compound  symmetry  functional  remark  result  experiment
MnFe2PtNi8  P4mm  GGA-PBE  -  calculated E_g 0.00 eV  -
rock-salt hafnium(III) nitride  -  GGA-PBE  doubtful  C11 578.9 GPa  C11 = 679 GPa (rock salt)